First-principles data

Ca1 Sn1 (space group P4/mmm) was studied in r²SCAN, where its photon-energy span of the hyperbolic band equals 0.28 eV, its chroma equals 19, its lightness index L* equals 79, its a* equals 6, its colour coordinate b* equals 18 and its minimum plasma energy over polarizations equals 2.85 eV.

Within r²SCAN, Ca1 Sn4 (space group I4/m) is found to have a photon-energy span of the hyperbolic band of 0.00 eV, a chroma of 3, a lightness index L* of 89, an a* of 0.00, a colour coordinate b* of -2 and a minimum plasma energy over polarizations of 4.43 eV.

Cu2 Si1 Sr1 (space group P6_3/mmc) was studied in r²SCAN, where its photon-energy span of the hyperbolic band equals 0.00 eV, its chroma equals 10, its lightness index L* equals 77, its a* equals 4, its colour coordinate b* equals 9 and its minimum plasma energy over polarizations equals 3.31 eV.

MgTi4N5 (space group Immm) was studied in r²SCAN, where its photon-energy span of the hyperbolic band equals 0.00 eV, its chroma equals 30, its lightness index L* equals 58, its a* equals 26, its colour coordinate b* equals 14 and its minimum plasma energy over polarizations equals 3.36 eV.

Au1 Hg2 N2 Sc3 (space group P-3m1) was studied in r²SCAN+rVV10, where its photon-energy span of the hyperbolic band equals 0.09 eV, its chroma equals 2, its lightness index L* equals 78, its a* equals 2, its colour coordinate b* equals 1 and its minimum plasma energy over polarizations equals 1.52 eV.

Within r²SCAN+rVV10, Mg4 Rh2 Sn1 Zn1 (space group P4/mmm) is found to have a photon-energy span of the hyperbolic band of 0.00 eV, a chroma of 3, a lightness index L* of 78, an a* of 3, a colour coordinate b* of 2 and a minimum plasma energy over polarizations of 4.06 eV.

Within r²SCAN+rVV10, K1 Po3 Pt2 (space group R-3m) is found to have a photon-energy span of the hyperbolic band of 0.00 eV, a chroma of 2, a lightness index L* of 71, an a* of 2, a colour coordinate b* of 1 and a solar absorption efficiency of a flat surface of 57 %.

Ag1 Al1 Mg1 (space group Amm2) was studied in r²SCAN, where its photon-energy span of the hyperbolic band equals 0.00 eV, its chroma equals 1, its lightness index L* equals 89, its a* equals 1, its colour coordinate b* equals 0.00 and its minimum plasma energy over polarizations equals 4.36 eV.

Cd2 Pd1 (space group Pnma) was studied in r²SCAN, where its photon-energy span of the hyperbolic band equals 0.00 eV, its chroma equals 20, its lightness index L* equals 87, its a* equals 1, its colour coordinate b* equals 20 and its minimum plasma energy over polarizations equals 5.27 eV.

Within r²SCAN, Li1 Mg1 Pt1 Sb1 (space group F-43m) is found to have a photon-energy span of the hyperbolic band of 0.00 eV, a chroma of 1, a lightness index L* of 72, an a* of 0.00, a colour coordinate b* of -1 and a minimum plasma energy over polarizations of 2.50 eV.

Ca1 Pt1 Si1 (space group Pnma) was studied in r²SCAN, where its photon-energy span of the hyperbolic band equals 0.00 eV, its chroma equals 17, its lightness index L* equals 76, its a* equals 1, its colour coordinate b* equals 17 and its minimum plasma energy over polarizations equals 3.47 eV.

Within r²SCAN, B3 Co1 V1 (space group Cmcm) is found to have a photon-energy span of the hyperbolic band of 0.00 eV, a chroma of 2, a lightness index L* of 77, an a* of 2, a colour coordinate b* of -1 and a minimum plasma energy over polarizations of 2.70 eV.

NbSe2 (space group C2/m) was studied in r²SCAN, where its photon-energy span of the hyperbolic band equals 0.00 eV, its chroma equals 19, its lightness index L* equals 67, its a* equals 8, its colour coordinate b* equals 18 and its minimum plasma energy over polarizations equals 1.33 eV.

Within r²SCAN, Pb1 Sr2 (space group P6_3/mmc) is found to have a photon-energy span of the hyperbolic band of 0.00 eV, a chroma of 9, a lightness index L* of 80, an a* of -5, a colour coordinate b* of 7 and a solar absorption efficiency of a flat surface of 51 %.

Within r²SCAN, Ba3 Bi4 I2 (space group I4/mmm) is found to have a photon-energy span of the hyperbolic band of 1.93 eV, a chroma of 20, a lightness index L* of 79, an a* of 2, a colour coordinate b* of 20 and a minimum plasma energy over polarizations of 0.30 eV.

Mo1 Nb1 S2 Se1 (space group P-1) was studied in r²SCAN, where its photon-energy span of the hyperbolic band equals 0.00 eV, its chroma equals 0.00, its lightness index L* equals 69, its a* equals 0.00, its colour coordinate b* equals 0.00 and its minimum plasma energy over polarizations equals 0.58 eV.